Computed values

1. Mn3RuSn8 in P422: mBEEF (remark: doubtful: it includes the strain energy of another functional's geometry) E<sub>mix</sub> (ref. MnSn<sub>2</sub> and RuSn<sub>2</sub>, both I4/mcm) -40.28 meV/atom